Ni₅Ti in Cmmm, orthorhombic, +1.5% biaxial strain in the (001) plane by r2SCAN -> density of states within about 0.2 eV of the Fermi level 1.051 states/eV per atom, energy relative to the unstrained cell 3.642 meV/atom, mean in-plane stress, positive in tension 3.436 GPa
Zn8SeTe7 in Pmm2 by MACE-MPA-0 (machine-learned potential) -> formation energy -0.52 eV per atom
copper titanate in Pnma, orthorhombic by PET-OMat-S (machine-learned potential) -> volume 10.3 Å³ per atom
ordered W₀.₅Mo₀.₅S₀.₅SeTe₀.₅ in P3m1, trigonal, +1% biaxial strain in the (0001) plane by rev-vdW-DF2 -> volume 21.3 Å³ per atom
ZnNi₂PdY₄ in R-3m, rhombohedral by BEEF-vdW -> computed band gap 0.00 eV
Al₄Ag₅ in P-1, triclinic by SevenNet-0 (machine-learned potential) (remark: without LO-TO splitting) -> highest zone-center phonon frequency 262 cm⁻¹
Al₃B₂As₄Sb in Cm, monoclinic by PET-MAD-S 1.6 (machine-learned potential) (remark: without LO-TO splitting) -> highest zone-center phonon frequency 586 cm⁻¹
ordered Ba₀.₅Ca₀.₅CoO₄ in C2, monoclinic by r2SCAN -> volume 13.7 Å³ per atom
Al₂Cu₂PtRu in Fmm2, orthorhombic, on the lattice of RuCoCu2Al2 by PBEsol -> density of states within about 0.2 eV of the Fermi level 0.596 states/eV per atom
GaAl₂Se₃ in C2/m, monoclinic by MGGAC -> mean electron effective mass 0.73 electron masses
Ag3TlGa2Se6 in I-4 by PBEsol -> volume 25.6 Å³ per atom
Cr₂MoGe in Ama2, orthorhombic, at 9 GPa by PBEsol -> density of states within about 0.2 eV of the Fermi level 0.680 states/eV per atom
Al₄In₂P₅Sb in P3m1, trigonal, +1.5% biaxial strain in the (10-10) plane, other dimensions held by PET-MAD-S 1.6 (machine-learned potential) -> energy relative to the unstrained cell 5.449 meV/atom, mean in-plane stress, positive in tension 2.382 GPa
SbSe₂ in P-3m1, trigonal by HSE06+D3(BJ) (remark: doubtful: it includes the strain energy of another functional's geometry) -> energy relative to the C2/m structure 84.66 meV/atom
CdFe₂Ti in P4/mmm, tetragonal by SevenNet-0 (machine-learned potential) (remark: doubtful: it relaxed to a cell whose proportions differ from the given one's by over 8%; without LO-TO splitting) -> highest zone-center phonon frequency 230 cm⁻¹
Mg₅FeY₃ in P-62m, hexagonal, on the lattice of Y3FeIn5 by HSE06 -> net magnetic moment 0.38 μB per atom